Calculated properties

[PBEsol0] SrLa2PbO6 in R-3, on the lattice of SrLa2SnO6: computed smallest direct gap = 5.611 eV
[DFT-r2SCAN] Cd5S3SeTe in R3m, No. 160 (remark: doubtful: the gap is so narrow that the bands may be inverted): electron effective mass = 0.11 m_e
[DFT-PBEsol] CsAgTe in P6_3/mmc, No. 194: elastic constant C13 = 11.08 GPa, elastic constant C33 = 32.02 GPa, elastic constant C44 = 11.92 GPa, Poisson's ratio (Hill average) = 0.264, longitudinal speed of sound in a polycrystal = 2.884 km/s, transverse speed of sound in a polycrystal = 1.632 km/s
[DFT-PBEsol] In2Ga4AsP3Sb2 in C2, on the lattice of In2Al4AsP3Sb2: computed band gap = 0.00 eV